Calculated properties

Task: estimate the r2SCAN+rVV10//rev-vdW-DF2 result for the reaction Ti(N(CH3)2)2Cl2(g) + 2 SiH3N(CH3)2(g) → TiSi2(s) + 4 CH3NCH2(g) + 4 H2(g) + 2 HCl(g) (remark: this method missed its lab check, putting depositions too far uphill).
Answer: electronic reaction energy 7.91 eV, reaction free energy with each gas at 1 bar (200 °C) 2.85 eV, reaction free energy with each gas at 1 bar (300 °C) 1.97 eV and reaction free energy with each gas at 1 bar (400 °C) 1.08 eV

Q: What does PBEsol on r2SCAN geometries give for vacancy-assisted Ir migration in zirconium diboride (ZrB₂) (P6/mmm, hexagonal) (on the Zr sublattice, in a pair with one Zr vacancy) (remark: the same calculation in r2SCAN missed its lab check; may not be converged with the cell's size)?
A: The activation energy of diffusion at a fixed vacancy concentration is 4.26 eV.

Q: What does HSE06 on r2SCAN geometries give for an O atom (bonded to 4 Ga at 1.87 to 2.18 Å) in amorphous indium gallium oxide with an atomic In:Ga ratio of 1:5 (defect-free, melt-quenched sample 8) (remark: such values missed their lab check; a learned potential made the glass)?
A: The quadrupole coupling C_Q of ¹⁷O is -2.68 MHz.

Task: estimate the ωB97X-D3(BJ) result for the pre-reaction complex of the gas-phase protolysis Si(CH₃)(OH)₃ + H₂O → Si(OH)₄ + CH₄ (multiplicity: singlet).
Answer: entropy at 298 K and 1 bar relative to the separated reactants -138.0 J/(mol K) and total Hirshfeld charge on the first reactant's atoms -0.02 e

Q: What does r2SCAN+rVV10//rev-vdW-DF2 give for the reaction Ni(tmeda)(CH3)Cl* → Ni(tmeda)Cl* + CH3* on Al-terminated NiAl(100) (tmeda: tetramethylethylenediamine) (remark: the same calculation in rev-vdW-DF2 missed its lab check; a bond is so stretched that an adsorbate may be little more than its pieces; the saddle has no imaginary mode on a rigid slab)?
A: The activation barrier from the adsorbed reactant is 0.36 eV.

Q: What does r2SCAN+rVV10 on rev-vdW-DF2 geometries give for an ordered monolayer of the phosphonic acid C11H25O3P (R-PO(OH)2 → RPO3H* + H*, R = undecyl, H* on a surface anion) on bare rutile TiO₂(110) (molecules packed at 2.61 per nm², 1 to a cell) (remark: this kind of calculation missed its lab check; sensitive to the slab's thickness; such changes were mostly too negative)?
A: The change in work function on coating (the step in the vacuum level, with no band bending) is -1.12 eV.

Task: estimate the optB88-vdW//rev-vdW-DF2 result for the reaction NiCp(NO)* → Ni(Cp)* + NO* on Ni-terminated δ-Ni2Si(100) (axes b < a < c) (remark: the same calculation in rev-vdW-DF2 missed its lab check; an adsorbate's ring lies on the surface, and has nearly left its metal).
Answer: activation barrier from the adsorbed reactant 0.60 eV

Q: What does rev-vdW-DF2 give for C₂H₄ adsorbed on Ir(211) with a precoverage of 4.4 CO nm⁻² (periodic surface cell of 1.82 square nanometres)?
A: The net Bader charge on the adsorbate is -0.05 e, the work function change on adsorption is -0.37 eV and the highest harmonic wavenumber of the adsorbate is 3029 cm-1.

Q: What does RPBE ΔSCF on r2SCAN+rVV10 geometries give for a C atom (in C2H5; bonded to 2 H and C, and to Pd of the surface) of the adsorbed product of the step ZnEt2 → ZnEt* + Et* on bare Pd(111) (coverage 0.95 per nm²) (remark: not checked against measurements; the product may have lower forms)?
A: The core-level C 1s binding-energy shift (relative to C bonded to 3 H and C in gaseous ZnEt2, after adding the adsorbate-free surface's work function) is -2.08 eV.

Q: What does LC-ωPBE-D3(BJ)/SMD//B3LYP-D4 give for the aqueous cleavage of the Si-Br bond of Si(SiH3)3-Br (a cluster model of silicon after a halogen's etch) by acid hydrolysis with H3O⁺ (6 further explicit waters, etchant at 1 mol/L, associative path) (remark: this method missed its lab check; the change with temperature is unreliable; probably too high, as the hydronium must stay beside the bond)?
A: The log10 of the Eyring rate per bond in s⁻¹ (80 °C, 1 mol/L of etchant) is 5.3 and the log10 of the Eyring rate per bond in s⁻¹ (160 °C, 1 mol/L of etchant) is 4.7.

Q: What does r2SCAN-D4/SMD//B3LYP-D4 give for the aqueous cleavage of the Si-N bond of Si(NH2)3-NH2 (a cluster model of silicon nitride) by HF with H3PO4 (3 further explicit waters, etchant at 1 mol/L, its parts already together, associative path) (remark: this method missed its lab check; the change with temperature is unreliable; another of the molecules may react from a side branch more easily; ωB97M-V's Si-N barriers are far below those from measured etch rates)?
A: The log10 of the Eyring rate per bond in s⁻¹ (80 °C, 1 mol/L of preassociated etchant) is 7.1 and the log10 of the Eyring rate per bond in s⁻¹ (160 °C, 1 mol/L of preassociated etchant) is 8.2.

Task: estimate the DFT-PBEsol result for Cu diffusion along the Σ13 (510)[001] symmetric tilt grain boundary in fcc Al (remark: the same calculation in r2SCAN missed its lab check).
Answer: segregation energy from its most stable site in bulk Al (negative if bound) -0.58 eV

Task: estimate the r2SCAN with half a core hole result for an O atom (neighbours Ga at 1.81 Å (which has 4 O), Zn at 1.96 Å (4 O), In at 2.11 Å (6 O)) in non-crystalline In–Ga–Zn oxide with [In]:[Ga]:[Zn] = 4:1:1 (quenched sample #7, defects: none, rearranged to lower energy, broadening: 1 eV, energy calibration: measured ZnO peak) (remark: not checked against measurements; a learned potential made the glass).
Answer: peak cross-section of the O K-edge absorption (the only peak) 1.17 Mb

Task: estimate the r2SCAN molecular dynamics result for the recoil ejection of N from the surface of AlN(0001), with OH on three in four of the top Al atoms and H2O on the rest (kick along the outward normal to the N atom, which has 4 N-Al bonds to the surface and lies 2.87 Å below the highest atom, 1.00 nm² cell at 0 K, one trajectory after a recoil of 16.32 eV).
Answer: kinetic energy of the N along the normal (at 3.66 fs) 14.59 eV, kinetic energy of the N along the normal (at 7.65 fs) 11.40 eV, kinetic energy of the N along the normal (at 11.51 fs) 7.47 eV, kinetic energy of the N along the normal (at 17.58 fs) 4.02 eV, kinetic energy of the N along the normal (at 25.24 fs) 2.92 eV and kinetic energy of the N along the normal (at 33.28 fs) 2.30 eV

Task: estimate the RPBE on rescaled r2SCAN geometries result for the V_Ti–F complex in intermetallic RuTi (Pm3̄m, cubic) (remark: not checked against measurements).
Answer: log10 of the vacancies per host atom needed to trap half of the F (100 °C) -30.2, log10 of the vacancies per host atom needed to trap half of the F (400 °C) -17.1 and log10 of the vacancies per host atom needed to trap half of the F (800 °C) -11.0

Q: What does DFT (r2SCAN) give for Sc on Pb's site in tetragonal PbTiO3 (P4mm)?
A: The Bader charge of the Sc atom (defect charge +1) is 2.12 e.

Task: estimate the LAK with a full core hole on r2SCAN geometries result for an O atom (neighbours Ga at 1.89 Å (which has 4 O), Zn at 1.97 Å (4 O), Zn at 2.01 Å (4 O), In at 2.25 Å (6 O); 3.89 Å from the defect) at an O vacancy (charge +2; the missing O was bonded to 1 In, 1 Ga and 1 Zn; nearest metals Zn at 2.7 Å, Zn at 2.7 Å, Ga at 2.8 Å, In at 3.1 Å and Ga at 3.6 Å) in non-crystalline In–Ga–Zn oxide with [In]:[Ga]:[Zn] = 2:1:2 (spectrum broadened by 1 eV, photon energies calibrated using the experimental ZnO peak) (remark: not checked against measurements; a learned potential made the glass; includes a lasting rearrangement of the glass).
Answer: peak cross-section of the O K-edge absorption (1st of 2 peaks) 1.00 Mb and peak cross-section of the O K-edge absorption (2nd of 2 peaks) 0.86 Mb

Q: What does r2SCAN+rVV10 give for S diffusion along the coincidence interface of Cu(111) with two sheets of graphene (matched at 12:13 surface cells, rotated by 16.1°, graphene strained by -1.5% and -1.5%) (remark: the same calculation in r2SCAN missed its lab check; an idealized interface)?
A: The energy of the substitutional S above the most stable state of S there is 0.00 eV, the energy of the pair of substitutional S and a vacancy on Cu sites above the most stable state of S there is 0.53 eV and the energy of the S interstitial or interstitialcy above the most stable state of S there is 0.83 eV.

Q: What does HSE06 on r2SCAN geometries give for an O atom (bonded to 3 In at 2.05 to 2.13 Å) in amorphous indium gallium oxide with an atomic In:Ga ratio of 3:1 (defect-free, melt-quenched sample 6) (remark: such values missed their lab check; a learned potential made the glass)?
A: The quadrupole coupling C_Q of ¹⁷O is 5.00 MHz.

Q: What does DFT (r2SCAN) give for an H atom (neighbours Zn at 1.61 Å (which has 3 O), Zn at 1.76 Å (3 O); nearest O at 2.71 and 2.79 Å) at an O vacancy holding two H (charge 0; as two H on metals; the missing O was bonded to 1 In and 2 Zn; nearest metals Zn at 1.9 Å, In at 2.1 Å, Zn at 2.1 Å, Zn at 2.8 Å and Zn at 3.0 Å) in non-crystalline In–Ga–Zn oxide with [In]:[Ga]:[Zn] = 5:1:6 (remark: such values missed their lab check, which had only other elements; a learned potential made the glass; includes a lasting rearrangement of the glass)?
A: The quadrupole coupling C_Q of ²H is 0.084 MHz and the field-gradient asymmetry η is 0.08.

Task: estimate the r2SCAN molecular dynamics result for the recoil ejection of SiBr from the surface of Si(100)-(2×1):H surface (one H per dimer atom) after substitution of Br for H at 3.4 sites/nm² (single trajectory, recoil energy 19.03 eV, whole SiBr group kicked along the outward surface normal, 3 Si–Si bonds to the surface, group's Si atom 2.07 Å below the topmost atom, 1.18 nm² cell, 0 K).
Answer: kinetic energy of the SiBr along the normal (at 9.03 fs) 18.06 eV, kinetic energy of the SiBr along the normal (at 18.41 fs) 15.94 eV, kinetic energy of the SiBr along the normal (at 28.05 fs) 13.73 eV, kinetic energy of the SiBr along the normal (at 38.02 fs) 12.37 eV, kinetic energy of the SiBr along the normal (at 50.13 fs) 11.22 eV and kinetic energy of the SiBr along the normal (at 60.99 fs) 10.41 eV

Q: What does LAK ΔSCF on r2SCAN geometries give for an N atom (bonded to 5 Ta at 2.18 to 2.29 Å; 3.2 Å from the defect's centre; in the electrode's outer plane) at N on O's site (2.1 Å into the amorphous HfO2 from the electrode's outer plane) in a stack of TaN(001)/a-HfO₂/TaN(001) stack with 4.8 extra O atoms per nm² (remark: atoms' shifts narrowly missed their lab check; one small model of the interface; the stack has a lower, rebuilt form; includes a wider rearrangement of the stack)?
A: The core-level N 1s binding energy (from the Fermi level, calibrated to one measured line) is 397.78 eV and the core-level N 1s binding-energy shift (relative to the mean line inside the electrode without the defect) is -0.19 eV.

Q: What does DFT-PBEsol give for the band of the bend of OH bonded to two Hf (the lower in wavenumber of 2 such; one mode per cell) at the reacting site before the step N-H* + SiMe3(NMe2) → N-SiMe3* + HNMe2 on aminated m-HfO₂(001) carrying 3.8 μ2-NH₂ and 3.8 μ2-OH per nm² (slab model with a cell area of 1.1 nm²) (remark: not checked against measurements)?
A: The infrared intensity (per cell, field normal to the surface) is 10 km/mol.

Q: What does DFT (r2SCAN) give for indium arsenide (InAs) (F4̄3m, cubic) ([111] compression with full transverse and shear relaxation) (remark: past the first instability in r2SCAN)?
A: The true compressive stress (at 20% compressive strain) is 14.3 GPa, the true compressive stress (at 22% compressive strain) is 14.6 GPa, the true compressive stress (at 24% compressive strain) is 14.5 GPa and the true compressive stress (at 26% compressive strain) is 11.8 GPa.